r2SCAN+D3(BJ) gives Te substituting for I (site 3 of 4) in I (space group C2) (1 in 24) a substitution energy of 0.7 eV.

r2SCAN+D3(BJ) gives a neutral Se vacancy (next to 1 Mo and 2 Nb) in a sheet of NbMo2Se6 (27-atom cell, from the pure elements) (remark: doubtful: it includes the strain energy of another functional's geometry) a formation energy of 3.0 eV.

HSE06 predicts that Ge substituting for C in AcCN2F (space group P21/m) (1 in 6) has a lattice constant a of 5.626 Å, a lattice constant b of 4.129 Å, a lattice constant c of 6.714 Å, a mean distance from the doped site to its 2 nearest neighbours of 1.667 Å and a change in volume per atom of 2.535 %.

OFR2 predicts that a Zn(Au) center (6-fold site) in ordered AuBr0.5I0.5 (space group Cmme, No. 67) (substitution level 1/16) (remark: doubtful: it includes the strain energy of another functional's geometry) has a substitution energy of 0.1 eV.